Computed values

compound; space group; case; functional; remark; formation enthalpy [eV]
H2Ti6O13; #12; neutral missing O atom (site 4 of 7), relative to the pure elements, supercell of 42 atoms; r2SCAN; -; 5.63
ScMg7; #139; neutral missing Sc atom, supercell size: 72 atoms, chemical potential limit: Mg-rich; HSE06; doubtful: it includes the strain energy of another functional's geometry; 1.15
V2Zr3C5; #12; neutral missing C atom (next to 1 V and 5 Zr), relative to the pure elements, supercell of 30 atoms; PBEsol; -; 0.28
NiMn2Ge; #123; neutral H interstitial defect, relative to the pure elements, supercell of 32 atoms; r2SCAN+rVV10; -; -0.08
ZnBeSe2; #8; neutral Cu interstitial defect, relative to the pure elements, supercell of 32 atoms; PBEsol; -; 3.01
Zn4Cd4SSe7; #156; neutral missing Cd atom (site 4 of 4), relative to the pure elements, supercell of 48 atoms; SevenNet-l3i5 (machine-learned potential); -; 2.51
Rh2Pd; P-3m1; neutral Rh vacancy, 27-atom cell, Pd-rich; r2SCAN+SOC; doubtful: it includes the strain energy of another functional's geometry; 1.65
Cu2PdSc8; #12; neutral missing Cu atom, relative to the pure elements, supercell of 33 atoms; PBEsol; -; 1.27
WNbCN; #8; neutral missing W atom (site 2 of 2), relative to the pure elements, supercell of 24 atoms; PBEsol; -; 4.41
Mo3W2S9Se; -; neutral Se antisite on the S site (site 1 of 9) in a sheet, relative to the pure elements, supercell of 30 atoms; r2SCAN; -; 0.41
Pt5RuTi2; #55; neutral Pt antisite on the Ru site, relative to the pure elements, supercell of 32 atoms; r2SCAN; -; -0.54
GaIn6ScN8; #12; neutral missing N atom (site 3 of 4), relative to the pure elements, supercell of 32 atoms; r2SCAN; -; 2.43